DFT results

compound, case, method, remark, AIM atomic charge of the reacting O at the TS geometry [e], AIM atomic charge of the reacting Si at the TS geometry [e], AIM atomic charge of the reacting C at the TS geometry [e], AIM atomic charge of the reacting F at the TS geometry [e]
hydroxylated (101) face of α-cristobalite (SiO₂) bearing 4.9 Q³ silanols per nm², "etch step (*NH)(*O)2SiF + CH3F(g) → (*NH)(*O)SiF2 + *OCH3 (CH3F breaking the Si-O back bond; NH in place of one of the site's O neighbours), cell area 1.63 nm²", r²SCAN+rVV10, charges from the smooth valence density, -1.52, 3.24, -0.03, -0.80